Cl at the fcc Cu Σ27(115)[1-10] symmetric tilt grain boundary, one solute atom per 1.00 nm² by RPBE (remark: the same calculation in r2SCAN missed its lab check) -> impurity segregation energy from substitutional solution in bulk copper, energetically most favourable site (negative if bound) -0.44 eV